{"formula": "amorphous In-Ga-Zn-O (In:Ga:Zn = 1:3:6)", "case": "O atom (neighbours Zn at 1.93 Å (which has 2 O), Zn at 1.95 Å (4 O), Zn at 1.98 Å (4 O), Zn at 2.04 Å (4 O); 2.88 Å from the defect) at an O vacancy holding one H (charge -1; as H on metal; the missing O was bonded to 1 Ga and 3 Zn; nearest metals Zn at 1.5 Å, Ga at 1.7 Å, Zn at 2.0 Å, Zn at 2.3 Å and Ga at 3.4 Å)", "xc": "LAK ΔSCF on r2SCAN geometries", "remark": "not checked against measurements; a learned potential made the glass; metals trap two of the electrons, and in HSE06 such forms are almost never as stable as charge +1; without the cell's charged background, about 0.2 eV higher per unit of positive charge", "O 1s binding energy relative to the average for oxygen in the defect-free film [eV]": -0.98}
{"formula": "RuH2(PF3)4* dissociation into RuH2(PF3)3* and PF3* on O-precovered Ru(0001) (7.5 O/nm²)", "case": "slab cell with a surface area of 1.59 nm²", "xc": "harmonic transition-state theory on r2SCAN+rVV10//rev-vdW-DF2", "remark": "the same calculation in rev-vdW-DF2 missed its lab check on clean surfaces' barriers; an earlier saddle may be higher; may be too fast, as any rise to the separated fragments isn't counted; further bonds break past the saddle", "log10 of the reactive sticking probability at 300 °C, assuming no blocking by the layer": 0.0}
{"formula": "the reaction CHCHC(CC)CC* → CCHC(CC)CC* + H* on Al/Ru-terminated RuAl(110)", "xc": "harmonic transition-state theory on r2SCAN+rVV10//rev-vdW-DF2", "remark": "the same calculation in rev-vdW-DF2 missed its lab check on barriers; the slab's lower magnetic state isn't used", "log₁₀ of the forward rate constant k_f (s⁻¹) at 200 °C": 9.8, "log₁₀ of the forward rate constant k_f (s⁻¹) at 300 °C": 10.5, "log₁₀ of the forward rate constant k_f (s⁻¹) at 400 °C": 11.0, "log10(k_rev/s⁻¹) at 300 °C, per site at unit coverages": 6.4}
{"formula": "clean Pd(111)", "case": "ordered monolayer of the thiol C6H6S (R-SH → RS* + ½ H2, R = phenyl), packing density 5.09 molecules/nm², 2 per supercell", "xc": "BEEF-vdW on rev-vdW-DF2 geometries", "remark": "this kind of calculation missed its lab check; r2SCAN+rVV10's magnetism here may be an artefact; such changes were mostly too negative", "work function shift ΔΦ on coating [eV]": -2.02}